Q: What does PET-OMat-S (machine-learned potential) give for Pd5 V2 in C2/c?
A: The B0 is 165 GPa.

Q: What does PBEsol give for the v(Al)⁰ defect in Al1 Pt1 Ta1 in F-43m (24-atom simulation cell) (remark: doubtful)?
A: The net μ_spin per cell is 0.124 μ_B and the largest local magnetic moment (spin contribution) is 0.016 μ_B.

Q: What does r2SCAN+D3(BJ) give for Mo1 S10 Ta4 in R3m?
A: The a-axis length is 3.293 Å and the c is 91.34 Å.

Task: estimate the HISS+SOC result for Ga1 N3 Sc4 in P6₃/mmc.
Answer: electronic DOS in a window of about ±0.4 eV centered on the Fermi energy 0.167 states/eV per atom

Task: estimate the r2SCAN result for the (11-20) surface of Co1 Mo2 Ni2 Si4 in P-3m1 (t_film = 3.8 Å).
Answer: work function 4.68 eV

Task: estimate the EV93 result for the (010) surface of Cr5 Fe3 in Cmmm (t_film = 5.9 Å) (remark: doubtful).
Answer: net magnetic moment μ 1.07 μ_B/atom

Task: estimate the HSE06 result for the (100) surface of Mg2C3 in Pnnm (13.2 Å film).
Answer: ionization potential (IP) 5.18 eV

Task: estimate the WC result for the (100) surface of Co1 La1 Sb2 in P4/nmm (t_film = 6.5 Å).
Answer: largest local magnetic moment (spin contribution) 1.327 μ_B

Q: What does r2SCAN give for a slab model of the (010) surface of B1 Cr2 (about 7 Å thick, with molybdenum in place of the outermost chromium) (remark: doubtful)?
A: The net magnetic moment μ is 0.26 μ_B/atom.

Task: estimate the rVV10 result for the (100) surface of Ca1 In1 Mg1 in P4/nmm (t_film = 13.4 Å) (remark: doubtful).
Answer: electronic DOS in a window of about ±0.2 eV centered on the Fermi energy 0.544 states/eV per atom

Q: What does MGGAC give for the (10-11) surface of LaC8 in P6/mmm (6.3 Å film)?
A: The work function is 1.75 eV.

Q: What does HSE06 give for the Cl(Te) defect (site 6 of 7) in Cd1 Te7 Zn6 in R3m (dopant: Cl, 14.3%)?
A: The computed largest gap near EF is 0.698 eV and the computed HOMO-LUMO gap is 0.000 eV.

Q: What does BEEF-vdW give for the (0001) surface of MgCu2Zn4 in R-3m (12.4 Å film)?
A: The work function is 4.12 eV.

Q: What does HISS give for the Br(O) defect (site 1 of 3) in Cr1 F1 O4 Y1 in C2/m (1 out of 16)?
A: The computed largest gap near EF is 3.675 eV, the computed HOMO-LUMO gap is 3.675 eV, the net μ_spin per cell is 1 μ_B and the largest local magnetic moment (spin contribution) is 0.818 μ_B.

Q: What does r2SCAN give for the (010) surface of Sc2WBiO8 in Cmmm (6.9 Å film) (remark: doubtful)?
A: The work function is 6.14 eV.

Task: estimate the LDA result for a slab model of the (110) surface of Cr3 V5 (about 8 Å thick, with molybdenum in place of the outermost chromium).
Answer: work function 4.66 eV

Task: estimate the HSE06 result for Br6 Po1 Rb2 in Fm-3m.
Answer: computed direct gap Eg,dir 3.605 eV

Task: estimate the r2SCAN result for the (001) surface of Ge1 Mg2 O4 in Fddd (t_film = 8.1 Å).
Answer: electron affinity (EA) 3.42 eV

Q: What does AM05 give for the Lu(Ag) defect in chalcopyrite AgAlTe₂ (1 out of 10) (remark: doubtful: the moment doesn't fit the electron count, so bands are partly filled on this k-mesh)?
A: The net μ_spin per cell is 0.799 μ_B and the largest local magnetic moment (spin contribution) is 0.226 μ_B.

Task: estimate the PBEsol result for Ge1 Ru1 Ta1 in P-6m2.
Answer: E_form -0.38 eV per atom

Q: What does vdW-DF3-opt1 give for AlB2P2As in C2?
A: The effective mass of electrons is 0.31 m0.

Task: estimate the PBEsol result for Ga3 Nb2 Pt1 in P6₃/mmc.
Answer: elastic constant C33 342.0 GPa, elastic constant C44 84.95 GPa, Poisson's ratio (Voigt–Reuss–Hill average) 0.294, longitudinal wave speed cL in a polycrystal 5.347 km s⁻¹, polycrystalline transverse sound velocity 2.886 km s⁻¹ and ΘD (elastic) 386.6 K

Q: What does PBEsol give for the Sb(As)⁰ defect (site 5 of 5) in As5 Ga2 In6 Sb3 in Cm (32 atoms per supercell, pure elements as reference)?
A: The formation enthalpy is 0.40 eV.

Task: estimate the HSE06 result for a neutral Ta vacancy (site 1 of 3) in Ta5Ru6Cu in Immm (24-atom cell, from the pure elements) (remark: doubtful: it includes the strain energy of another functional's geometry).
Answer: formation enthalpy 2.27 eV

Q: What does r2SCAN give for the Fe(V) defect in O8 Ti1 V2 W1 in Cmmm (1 out of 4)?
A: The electronic DOS in a window of about ±0.4 eV centered on the Fermi energy is 0.328 states/eV per atom, the spin polarisation near the Fermi level is 32.78 %, the net μ_spin per cell is 10.52 μ_B and the largest local magnetic moment (spin contribution) is 3.942 μ_B.

Task: estimate the PET-OMat-S (machine-learned potential) result for MnFe4Pt2Ni3 in P4mm.
Answer: B0 66 GPa

Q: What does LDA give for VSCl in C2/m (remark: doubtful: it includes the strain energy of another functional's geometry)?
A: The E_form is -1.28 eV per atom.

Task: estimate the HISS result for Sn substituting for Ni in LaNiO2 in P4/mmm (1 in 8).
Answer: net μ_spin per cell 2 μ_B and largest local magnetic moment (spin contribution) 1.334 μ_B

Q: What does BEEF-vdW give for a two-dimensional crystal of Se6 V1 Zr2 in R-3 (1L) (remark: doubtful: it includes the strain energy of another functional's geometry)?
A: The E_form is -1.00 eV per atom.

Q: What does MACE-MPA-0 (machine-learned potential) give for a neutral Co-on-Hf antisite in HfZrCoSi2 in C2/m (30-atom cell, from the pure elements)?
A: The formation enthalpy is 2.65 eV.

Q: What does vdW-DF3-opt2 give for the (100) surface of Pt1 Te5 in P2/m (t_film = 5.1 Å) (remark: doubtful: it includes the strain energy of another functional's geometry)?
A: The γ_surf is 0.43 J/m².

Q: What does r2SCAN give for Fe2 Ga1 Ni1 in I4/mmm (remark: doubtful: it includes the strain energy of another functional's geometry)?
A: The E_form is -0.14 eV per atom.